First-principles data

crystal; symmetry; functional; remark; E_f [eV/atom]
orthorhombic NiMo2B2; -; optPBE-vdW; doubtful: it includes the strain energy of another functional's geometry; -0.44
ScLiTe2; R-3m; rSCAN; doubtful: it includes the strain energy of another functional's geometry; -1.38